DFT results

* aluminum monoselenide (AlSe), isolated sheet: PBE+D3 electron affinity (EA) 3.71 eV
* melilite-type La$_2$Si$_3$N$_4$O$_3$, (1 0 0) slab, 3.9 Å film: r²SCAN ionization potential 4.66 eV
* orthorhombic SnGe$_2$ in Imm2, no. 44, (0 1 0) slab, 12.8 Å film, hydrogen-capped: GGA-PBE electron affinity (EA) 4.33 eV
* trigonal ordered In$_{0.75}$Al$_{0.25}$N in P3m1, no. 156: GGA-PBEsol a-axis length 3.425 angstrom, unit-cell edge length c 11.19 angstrom
* monoclinic Ir$_2$SbAsS$_2$ in P2$_1$, no. 4, (0 0 1) slab, 5.9 Å film: GGA-PBE calculated E$_{gap}$ 0.43 eV
* rhombohedral Mo$_2$AlN$_3$ in R32, no. 155: GGA-PBE mean density of states in a window of roughly ±0.4 eV centred on E$_F$ 0.228 states/eV per atom
* In4PSbAs2 in Pmm2: GGA-PBEsol (remark: doubtful) Hill shear modulus 25.77 GPa, Young's modulus (Voigt–Reuss–Hill average) 66.68 GPa, ν$_{VRH}$ 0.294, H$_V$ (empirical estimate) 3.891 GPa, aggregate compressional wave velocity V$_P$ 4.021 km/s, polycrystalline transverse sound velocity 2.173 km/s
* trigonal ordered Ge$_{1.5}$Si$_{1.5}$N$_4$ in P3, no. 143: GGA-PBEsol a-axis length 8.019 angstrom, unit-cell edge length c 5.822 angstrom
* monoclinic Zn$_6$S$_5$Se in Cm, no. 8, P$_\text{S}$ (site 1 of 5), 1 in 10: r²SCAN+D4 (remark: doubtful) cell spin magnetic moment 0.226 μ_B, highest spin magnetic moment among all atomic sites 0.047 μ_B
* TaNb2N3 in R32, neutral Ta-on-Nb antisite, under -1% of biaxial strain in the (0001) plane, 24-atom cell: GGA-PBEsol average outward displacement of the defect's nearest neighbors -0.007 angstrom, max. displacement of host atoms 0.008 angstrom
* PbSnS2 in R-3m, As substituting for S, 1 in 14: GGA-PBEsol a-axis length 4.113 angstrom, unit-cell edge length c 20.25 angstrom, ⟨d⟩ from the doped site to its 6 NNs 2.886 angstrom, relative change in mean atomic volume 0.742 %
* orthorhombic Sr$_3$As$_4$ in Fdd2, no. 43, (0 1 0) slab, 13.3 Å film: GGA-PBEsol mean nearest-neighbour (NN) spacing 2.757 angstrom, separation of the film's two opposite outermost atomic planes 11.72 angstrom, minimum distance between any two atoms 2.470 angstrom